First-principles data

crystal	space group	system	functional	remark	result
Mo(110) (clean surface)	-	reaction [C4H9S]* + SiH2(NEt2)2 → NEt2* + [C4H9S]SiH2(NEt2) (SiH2(NEt2)2 = bis(diethylamino)silane) at a full inhibitor layer of butanethiol (bound by BuSH → C4H9S* + ½ H2; 5.9 per nm²), less one molecule per cell,, cell footprint 1.54 nm², gas pressure set to 10 Pa	transition-state theory on optB88-vdW//r2SCAN+rVV10	not checked against measurements; from a constrained structure, not a true saddle; the final products' energy is unknown; with estimated vibrations	log10 of net reaction events per site per second at 150 °C, disregarding competing reactions -55.0; log10 of net reaction events per site per second at 250 °C, disregarding competing reactions -45.1; log10 of net reaction events per site per second at 350 °C, disregarding competing reactions -38.4
initially bare amorphous HfO2 slab with 5.0 O/nm² removed and 2 F added in place of each	-	reaction O(surface) + F2(g) → 2 F(surface) + 1/2 O2(g), simulation cell with a 1.20 nm² cross-section parallel to the surface	rev-vdW-DF2//r2SCAN+rVV10	not checked against measurements; a rebuilt layer, which a real surface needn't reach; one patch of a glass that a learned potential made	avg. reaction energy, zero to current coverage -4.91 eV
gas-phase protolysis MoOCl4 + (CH3)3CNH2 → MoO((CH3)3CNH)Cl3 + HCl	-	-	transition-state theory with Eckart tunneling on PBE0-D3(BJ)//ωB97X-D3(BJ)	the same calculation in ωB97M-V missed its lab check on rates	log10 k at 100 °C (high-pressure limit, k in cm³ molecule⁻¹ s⁻¹) -18.1; log10 k at 200 °C (high-pressure limit, k in cm³ molecule⁻¹ s⁻¹) -17.5; log10 k at 300 °C (high-pressure limit, k in cm³ molecule⁻¹ s⁻¹) -17.1; log10 k at 400 °C (high-pressure limit, k in cm³ molecule⁻¹ s⁻¹) -16.8
InGaZnO4	P2/m	point defect Zn_In, with an ordered cation distribution, In sublattice site surrounded by 6 O at 2.19 Å on average, net spin moment 2 μB when the charge is +1 and 1 μB when it is 0	HISS	from an extrapolated curve; such values missed their lab check	E_rel (q = +1, from the q = 0 geometry) 1.15 eV
Ni3Si	Pm-3m	bound N–vacancy pair, with the vacancy on the Ni site,, 5 Ni in the N coordination shell, counting Ni vacancy formation relative to pure Ni, N supplied by NH3 with loss of H2	PBEsol on rescaled r2SCAN geometries	not checked against measurements	solution energy E_sol excluding zero-point energy 3.74 eV; energy of dissolution (r2SCAN ZPVE included) 3.36 eV
gaseous [ZnBr2]2	-	name: zinc dibromide dimer	binary-encounter-Bethe (BEB) theory on Hartree-Fock orbitals with an ωB97M-V threshold	not checked against measurements	electron-impact total ionization cross section (TICS) at 12 eV 0.549 Å²; electron-impact total ionization cross section (TICS) at 15 eV 3.37 Å²; electron-impact total ionization cross section (TICS) at 20 eV 8.30 Å²; electron-impact total ionization cross section (TICS) at 30 eV 14.2 Å²; electron-impact total ionization cross section (TICS) at 50 eV 18.7 Å²; electron-impact total ionization cross section (TICS) at 70 eV 19.4 Å²
AlH(Me-amd)* → AlH* + Me-amd* on NiAl(110) (Al/Ni termination)	-	Me-amd: N,N'-dimethylacetamidinate	optB88-vdW//rev-vdW-DF2	this method puts whole depositions too far uphill	ΔE_rxn (species adsorbed separately) 0.59 eV
reaction Al(CH3CH(CH2)CH3)3* + TiCpCl3* → Al(CH3CH(CH2)CH3)3Cl* + TiCpCl2* on Al-terminated Al3Ti(110)	-	-	RPBE//rev-vdW-DF2	only an estimate, as no saddle converged	energy barrier measured from the isolated adsorbed reactants 0.75 eV
amorphous Na2Si2O5	-	reaction Si-O + H2O → Si-OH + H-O of one molecule with one Si-O bond, at one 1.58 Å bond picked as typical, with the attacked Si bonded to 4 O, and the leaving O to 1 Si and 3 Na at angles of 92°, 108° and 132° to the bond, before the molecule comes	r2SCAN+rVV10	a learned potential made the glass	net charge on the attacked Si by Bader partitioning 3.23 e; Bader charge on the leaving O atom -1.62 e
TiO2:Al,H (rutile, 1 Al_Ti + 1 H_i in 8 f.u.)	-	RuO2-clamped (110) epitaxial film, most stable arrangement identified, space group P1, ideal rutile axis convention with a ≤ b	LDA	not checked against measurements; undoped rutile TiO2 comes out much too soft; includes local shifts around the defects	mean Ti polar displacement ⟨u_a⟩ 0.020 Å; mean Ti polar displacement along the b axis 0.025 Å; average Ti polar off-centering along c 0.116 Å
the sublimation 1/2 Al2(NMe2)4(Me)2(s) → AlC5H15N2(g)	-	molecular crystal, space group P21/c, 4 formula units per primitive cell, hypothetical packing copied from the Ga analogue, an ordered model of a disordered crystal	r2SCAN+rVV10//rev-vdW-DF2	the same calculation in rev-vdW-DF2 missed its lab check on differences between like compounds	static sublimation energy without vibrational contributions 168.2 kJ mol⁻¹; latent heat of sublimation at 298 K, estimated by subtracting 2RT from the static energy 163.2 kJ mol⁻¹
layered hexagonal (held flat) GaN with Zn on 4.17% of the cation sites and Ti on 4.17% of the cation sites	-	stress-free, one quasi-random Ga44Zn2Ti2N48 cell	r2SCAN+rVV10	-	unit-cell volume per cation site 22.25 Å³; axial ratio c/a 1.417